{"formula": "LaCaSrSbO₆", "sg": "Pc", "xc": "r2SCAN", "electron density-of-states effective mass [m0]": 0.65, "conduction band effective density of states Nc at 300 K [per cm³]": 1.3e+19, "energy separation to the next conduction band [eV]": 0.22, "hole effective mass mp* [m0]": 6.0, "valence-band density-of-states effective mass [m0]": 8.5, "NV (300 K) [per cm³]": 6.2e+20}
{"formula": "YAgKBr₆", "sg": "C2", "xc": "r2SCAN+rVV10", "electron density-of-states effective mass [m0]": 6.2, "conduction band effective density of states Nc at 300 K [per cm³]": 3.9e+20, "spacing of the two lowest conduction bands in the spin channel of the CBM [eV]": 3.71, "hole effective mass mp* [m0]": 7.3, "valence-band density-of-states effective mass [m0]": 8.5, "NV (300 K) [per cm³]": 6.2e+20}
{"formula": "Ti₄ZrSr₅O₁₅", "sg": "R3̄m", "xc": "r2SCAN", "electron density-of-states effective mass [m0]": 1.9, "conduction band effective density of states Nc at 300 K [per cm³]": 6.5e+19, "energy separation to the next conduction band [eV]": 0.00, "hole effective mass mp* [m0]": 2.1, "valence-band density-of-states effective mass [m0]": 4.3, "NV (300 K) [per cm³]": 2.3e+20}
{"formula": "TlBi(CO3)2", "sg": "C2/c", "xc": "r2SCAN", "electron density-of-states effective mass [m0]": 1.3, "conduction band effective density of states Nc at 300 K [per cm³]": 3.6e+19, "energy separation to the next conduction band [eV]": 0.00, "hole effective mass mp* [m0]": 1.4, "valence-band density-of-states effective mass [m0]": 2.9, "NV (300 K) [per cm³]": 1.3e+20}
{"formula": "MnCuCs₂Br₆", "sg": "P4/nmm", "xc": "r2SCAN+U+rVV10", "electron density-of-states effective mass [m0]": 2.4, "conduction band effective density of states Nc at 300 K [per cm³]": 9.3e+19, "spacing of the two lowest conduction bands in the spin channel of the CBM [eV]": 0.00, "energy distance to the bottom of the conduction band of opposite spin [eV]": 2.58, "hole effective mass mp* [m0]": 0.73, "valence-band density-of-states effective mass [m0]": 1.2}
{"formula": "LuSeF", "sg": "Pnma", "xc": "r2SCAN", "electron density-of-states effective mass [m0]": 4.8, "conduction band effective density of states Nc at 300 K [per cm³]": 2.7e+20, "energy separation to the next conduction band [eV]": 0.00, "hole effective mass mp* [m0]": 0.72, "valence-band density-of-states effective mass [m0]": 0.95, "NV (300 K) [per cm³]": 2.3e+19}
{"formula": "PdFe₂Na₃O₆", "sg": "C2/m", "xc": "r2SCAN+U", "electron density-of-states effective mass [m0]": 22, "conduction band effective density of states Nc at 300 K [per cm³]": 2.7e+21, "spacing of the two lowest conduction bands in the spin channel of the CBM [eV]": 0.00, "hole effective mass mp* [m0]": 24, "valence-band density-of-states effective mass [m0]": 25, "NV (300 K) [per cm³]": 3.2e+21}
{"formula": "InSeO₃F", "sg": "P1̄", "xc": "r2SCAN", "electron density-of-states effective mass [m0]": 0.84, "conduction band effective density of states Nc at 300 K [per cm³]": 1.9e+19, "energy separation to the next conduction band [eV]": 1.00, "hole effective mass mp* [m0]": 2.7, "valence-band density-of-states effective mass [m0]": 4.3, "NV (300 K) [per cm³]": 2.3e+20}
{"formula": "PS₃F", "sg": "Pc", "xc": "r2SCAN+rVV10", "electron density-of-states effective mass [m0]": 2.3, "conduction band effective density of states Nc at 300 K [per cm³]": 8.8e+19, "energy separation to the next conduction band [eV]": 0.02, "hole effective mass mp* [m0]": 1.5, "valence-band density-of-states effective mass [m0]": 2.2, "NV (300 K) [per cm³]": 8.3e+19}
{"formula": "Rb4NaPa3Se8", "sg": "R-3m", "xc": "r2SCAN+rVV10", "electron density-of-states effective mass [m0]": 5.1, "conduction band effective density of states Nc at 300 K [per cm³]": 2.9e+20, "spacing of the two lowest conduction bands in the spin channel of the CBM [eV]": 0.00, "valence-band density-of-states effective mass [m0]": 17, "NV (300 K) [per cm³]": 1.8e+21, "spacing between the uppermost valence band and the next one of like spin [eV]": 0.02}
{"formula": "Ti₂MnSbO₈", "sg": "Cmmm", "xc": "r2SCAN+U", "electron density-of-states effective mass [m0]": 4.8, "conduction band effective density of states Nc at 300 K [per cm³]": 2.6e+20, "spacing of the two lowest conduction bands in the spin channel of the CBM [eV]": 0.63, "hole effective mass mp* [m0]": 5.5, "valence-band density-of-states effective mass [m0]": 9.4, "NV (300 K) [per cm³]": 7.2e+20}
{"formula": "Ba₄As₂Se", "sg": "Fd3̄m", "xc": "r2SCAN+rVV10", "electron density-of-states effective mass [m0]": 0.43, "conduction band effective density of states Nc at 300 K [per cm³]": 7e+18, "energy separation to the next conduction band [eV]": 0.54, "hole effective mass mp* [m0]": 5.7, "valence-band density-of-states effective mass [m0]": 8.6, "NV (300 K) [per cm³]": 6.3e+20}
{"formula": "AlLi₅Cl₈", "sg": "Cmmm", "xc": "r2SCAN", "electron density-of-states effective mass [m0]": 1.5, "conduction band effective density of states Nc at 300 K [per cm³]": 4.5e+19, "energy separation to the next conduction band [eV]": 1.53, "hole effective mass mp* [m0]": 3.3, "valence-band density-of-states effective mass [m0]": 7.1, "NV (300 K) [per cm³]": 4.8e+20}
{"formula": "Ga₅P₃Se₃", "sg": "Pmm2", "xc": "r2SCAN", "electron density-of-states effective mass [m0]": 0.24, "conduction band effective density of states Nc at 300 K [per cm³]": 3e+18, "energy separation to the next conduction band [eV]": 0.51, "hole effective mass mp* [m0]": 0.78, "valence-band density-of-states effective mass [m0]": 1.9, "NV (300 K) [per cm³]": 6.4e+19}
{"formula": "InNaCs₂F₆", "sg": "Fm3̄m", "xc": "r2SCAN", "electron density-of-states effective mass [m0]": 0.57, "conduction band effective density of states Nc at 300 K [per cm³]": 1.1e+19, "energy separation to the next conduction band [eV]": 2.76, "hole effective mass mp* [m0]": 8.9, "valence-band density-of-states effective mass [m0]": 35, "NV (300 K) [per cm³]": 5.3e+21}
{"formula": "PbCdOS", "sg": "P63mc", "xc": "r2SCAN", "electron density-of-states effective mass [m0]": 0.44, "conduction band effective density of states Nc at 300 K [per cm³]": 7.2e+18, "energy separation to the next conduction band [eV]": 0.49, "hole effective mass mp* [m0]": 1.3, "valence-band density-of-states effective mass [m0]": 4.5, "NV (300 K) [per cm³]": 2.4e+20}
{"formula": "Cs2HgMnBr6", "sg": "Fm-3m", "xc": "r2SCAN+U+rVV10", "electron density-of-states effective mass [m0]": 0.20, "conduction band effective density of states Nc at 300 K [per cm³]": 2.3e+18, "spacing of the two lowest conduction bands in the spin channel of the CBM [eV]": 1.73, "hole effective mass mp* [m0]": 0.50, "valence-band density-of-states effective mass [m0]": 1.2, "NV (300 K) [per cm³]": 3.2e+19}
{"formula": "AgCsBrF", "sg": "P6₃mc", "xc": "r2SCAN+rVV10", "electron density-of-states effective mass [m0]": 0.39, "conduction band effective density of states Nc at 300 K [per cm³]": 6.2e+18, "energy separation to the next conduction band [eV]": 0.36, "hole effective mass mp* [m0]": 1.4, "valence-band density-of-states effective mass [m0]": 3.6, "NV (300 K) [per cm³]": 1.7e+20}
{"formula": "CdSb (cadmium monoantimonide)", "sg": "Pbca", "xc": "r2SCAN+rVV10", "electron density-of-states effective mass [m0]": 0.65, "conduction band effective density of states Nc at 300 K [per cm³]": 1.3e+19, "energy separation to the next conduction band [eV]": 0.28, "hole effective mass mp* [m0]": 0.23, "valence-band density-of-states effective mass [m0]": 0.44, "NV (300 K) [per cm³]": 7.4e+18, "measured": "hole mass = 0.1 m_e (300 K)"}
{"formula": "SmCsO₂", "sg": "P6₃/mmc", "xc": "r2SCAN", "electron density-of-states effective mass [m0]": 1.2, "conduction band effective density of states Nc at 300 K [per cm³]": 3.3e+19, "energy separation to the next conduction band [eV]": 0.42, "hole effective mass mp* [m0]": 2.6, "valence-band density-of-states effective mass [m0]": 3.0, "NV (300 K) [per cm³]": 1.3e+20}
{"formula": "La₄Ca₃O₉", "sg": "R3", "xc": "r2SCAN", "electron density-of-states effective mass [m0]": 0.71, "conduction band effective density of states Nc at 300 K [per cm³]": 1.5e+19, "energy separation to the next conduction band [eV]": 0.71, "hole effective mass mp* [m0]": 3.8, "valence-band density-of-states effective mass [m0]": 4.5, "NV (300 K) [per cm³]": 2.4e+20}
{"formula": "ZnBeTe2", "sg": "Cm", "xc": "r2SCAN+rVV10", "electron density-of-states effective mass [m0]": 1.7, "conduction band effective density of states Nc at 300 K [per cm³]": 5.3e+19, "energy separation to the next conduction band [eV]": 0.02, "hole effective mass mp* [m0]": 0.40, "valence-band density-of-states effective mass [m0]": 0.65, "NV (300 K) [per cm³]": 1.3e+19}
{"formula": "Bi₂O₇Se", "sg": "P1", "xc": "r2SCAN", "electron density-of-states effective mass [m0]": 5.5, "conduction band effective density of states Nc at 300 K [per cm³]": 3.3e+20, "spacing of the two lowest conduction bands in the spin channel of the CBM [eV]": 0.05, "energy distance to the bottom of the conduction band of opposite spin [eV]": 0.04, "hole effective mass mp* [m0]": 5.6, "valence-band density-of-states effective mass [m0]": 4.2}
{"formula": "C₂₆H₄₈N₂O₄", "sg": "P1̄", "xc": "r2SCAN+rVV10", "electron density-of-states effective mass [m0]": 7.8, "conduction band effective density of states Nc at 300 K [per cm³]": 5.5e+20, "energy separation to the next conduction band [eV]": 1.00, "hole effective mass mp* [m0]": 33, "valence-band density-of-states effective mass [m0]": 14, "NV (300 K) [per cm³]": 1.3e+21}
{"formula": "lead feldspar (Al₂PbSi₂O₈)", "sg": "C2/c", "xc": "r2SCAN", "electron density-of-states effective mass [m0]": 1.1, "conduction band effective density of states Nc at 300 K [per cm³]": 3e+19, "energy separation to the next conduction band [eV]": 0.06, "hole effective mass mp* [m0]": 11, "valence-band density-of-states effective mass [m0]": 10, "NV (300 K) [per cm³]": 8.3e+20}
{"formula": "ZrS₂ (zirconium disulphide)", "sg": "P6₃/mmc", "xc": "r2SCAN+rVV10", "electron density-of-states effective mass [m0]": 1.5, "conduction band effective density of states Nc at 300 K [per cm³]": 4.8e+19, "energy separation to the next conduction band [eV]": 0.24, "hole effective mass mp* [m0]": 0.72, "valence-band density-of-states effective mass [m0]": 3.3, "NV (300 K) [per cm³]": 1.5e+20}
{"formula": "Na2AgYCl6", "sg": "R3", "xc": "r2SCAN+rVV10", "electron density-of-states effective mass [m0]": 2.4, "conduction band effective density of states Nc at 300 K [per cm³]": 9.4e+19, "energy separation to the next conduction band [eV]": 0.48, "hole effective mass mp* [m0]": 6.5, "valence-band density-of-states effective mass [m0]": 14, "NV (300 K) [per cm³]": 1.4e+21}
{"formula": "CdTcO4", "sg": "C2/c", "xc": "r2SCAN", "electron density-of-states effective mass [m0]": 9.5, "conduction band effective density of states Nc at 300 K [per cm³]": 7.4e+20, "spacing of the two lowest conduction bands in the spin channel of the CBM [eV]": 0.23, "hole effective mass mp* [m0]": 2.6, "valence-band density-of-states effective mass [m0]": 3.4, "NV (300 K) [per cm³]": 1.6e+20}
{"formula": "AgBa₂SbO₆", "sg": "I4/m", "xc": "r2SCAN", "electron density-of-states effective mass [m0]": 11, "conduction band effective density of states Nc at 300 K [per cm³]": 8.9e+20, "energy separation to the next conduction band [eV]": 4.15, "hole effective mass mp* [m0]": 3.5, "valence-band density-of-states effective mass [m0]": 10, "NV (300 K) [per cm³]": 8.3e+20}
{"formula": "KH₂Cl₃", "sg": "C2/c", "xc": "r2SCAN", "electron density-of-states effective mass [m0]": 0.44, "conduction band effective density of states Nc at 300 K [per cm³]": 7.4e+18, "energy separation to the next conduction band [eV]": 1.19, "hole effective mass mp* [m0]": 3.0, "valence-band density-of-states effective mass [m0]": 7.0, "NV (300 K) [per cm³]": 4.6e+20}
{"formula": "C₆H₁₁NO", "sg": "C2/c", "xc": "r2SCAN+rVV10", "electron density-of-states effective mass [m0]": 2.0, "conduction band effective density of states Nc at 300 K [per cm³]": 7.2e+19, "energy separation to the next conduction band [eV]": 0.17, "hole effective mass mp* [m0]": 7.2, "valence-band density-of-states effective mass [m0]": 5.9, "NV (300 K) [per cm³]": 3.6e+20}
{"formula": "FrAs₄O₆Cl", "sg": "P6/mmm", "xc": "r2SCAN+rVV10", "electron density-of-states effective mass [m0]": 0.53, "conduction band effective density of states Nc at 300 K [per cm³]": 9.8e+18, "energy separation to the next conduction band [eV]": 0.15, "hole effective mass mp* [m0]": 1.5, "valence-band density-of-states effective mass [m0]": 4.9, "NV (300 K) [per cm³]": 2.7e+20}